Formula; Case; Theory; Remark; Open-circuit LA velocity along c, v_L^D [km/s]
Lu-doped wurtzite AlN with Lu on 33.3% of cation sites; fully relaxed, single Al32Lu16N48 SQS; PBEsol; -; 6.40
wurtzite ZnO with Li on 25% of the cation sites and Al on 25% of the cation sites; stress-free, one quasi-random Zn24Li12Al12O48 cell; PBEsol; not checked against measurements; 6.62
AlN (wurtzite), Li content 12.5% and Ta content 12.5% of cation sites; fully relaxed, single Al36Li6Ta6N48 SQS; r²SCAN+rVV10; the gap is narrow, which makes responses unsure; 7.15
B4 ZnO with 2.08% Se occupancy of the anion site; fully relaxed Zn48O47Se supercell; r²SCAN+rVV10; not checked against measurements; 6.43
wurtzite-type Zn0.67Mg0.33O containing Ti at 2.08% of cation sites and charge-balancing cation vacancies at 2.08% of cation sites; fully relaxed, single Zn30Mg16TiO48 SQS; HSE06; not checked against measurements; 6.45
AlN (wurtzite), Zn content 4.17% and Sn content 4.17% of cation sites; fully relaxed, single Al44Zn2Sn2N48 SQS; HSE06; -; 10.46
Cd-doped wurtzite ZnO with Cd on 4.17% of cation sites; fully relaxed, single Zn46Cd2O48 SQS; PBEsol; not checked against measurements; 6.25
AlN (wurtzite), Be content 12.5% and Hf content 12.5% of cation sites; fully relaxed, single Al36Be6Hf6N48 SQS; LDA; -; 8.43
wurtzite Al0.67Sc0.33N with Be on 4.17% of the cation sites and O on 4.17% of the anion sites; stress-free, one quasi-random Al30Sc16Be2N46O2 cell; PBEsol; -; 8.45
wurtzite AlN with B on 4.17% of the cation sites and Lu on 4.17% of the cation sites; stress-free, one quasi-random Al44B2Lu2N48 cell; PBEsol; -; 10.00
w-GaN with 33.3% Sc on the cation sublattice, ordered as complete columns parallel to c; fully relaxed Ga32Sc16N48 supercell; PBEsol; not checked against measurements; 7.12
Mg-doped wurtzite GaN with 6.25% cation substitution and compensating N vacancies on 2.08% of N sites; fully relaxed, single Ga45Mg3N47 SQS; PBEsol; not checked against measurements; 7.79
Lu-doped wurtzite GaN with Lu on 33.3% of cation sites; (0001) layer biaxially strained by -2%, one Ga32Lu16N48 quasirandom cell, no configurational averaging; PBEsol; not checked against measurements; 5.79
AlN (wurtzite), Mg content 16.7% and Hf content 16.7% of cation sites; (0001) layer biaxially strained by -1%, one Al32Mg8Hf8N48 quasirandom cell, no configurational averaging; LDA; not checked against measurements; 7.68
AlN (wurtzite), Mg content 8.33% and Zr content 8.33% of cation sites; (0001) layer biaxially strained by -2%, one Al40Mg4Zr4N48 quasirandom cell, no configurational averaging; PBEsol; not checked against measurements; 9.96
wurtzite Al0.67Sc0.33N with Y on 16.7% of the cation sites; (0001) film at -2% biaxial strain, one quasi-random Al24Sc16Y8N48 cell; PBEsol; not checked against measurements; 7.64
wurtzite AlN with Hf on 6.25% of the cation sites and compensating vacancies on 2.08% of the cation sites; (0001) film at -1% biaxial strain, one quasi-random Al44Hf3N48 cell; LDA; not checked against measurements; 9.61
In-doped wurtzite AlN with In on 16.7% of cation sites; (0001) layer biaxially strained by +2%, one Al40In8N48 quasirandom cell, no configurational averaging; r2SCAN; not checked against measurements; 9.20
wz-AlN containing Mg and Zr at overall cation-site fractions of 25% and 25%, with the dopants arranged in unbroken columns along [0001]; fully relaxed Al24Mg12Zr12N48 supercell; r2SCAN; -; 8.14
La-doped wurtzite Ga0.75Sc0.25N with La on 8.33% of cation sites; fully relaxed, single Ga32Sc12La4N48 SQS; LDA; not checked against measurements; 6.67
wurtzite AlN with Ca on 12.5% of the cation sites and compensating vacancies on 4.17% of the N sites; stress-free, one quasi-random Al42Ca6N46 cell; LDA; -; 9.60
wurtzite AlN with Mg on 12.5% of the cation sites and Zr on 12.5% of the cation sites, with the dopants filling whole columns along c; stress-free, Al36Mg6Zr6N48 cell; r2SCAN; -; 9.49
La-doped wurtzite GaN with La on 8.33% of cation sites; (0001) layer biaxially strained by -3%, one Ga44La4N48 quasirandom cell, no configurational averaging; PBEsol; not checked against measurements; 7.49
B-doped wurtzite GaN with B on 16.7% of cation sites; (0001) layer biaxially strained by +2%, one Ga40B8N48 quasirandom cell, no configurational averaging; LDA; not checked against measurements; 8.46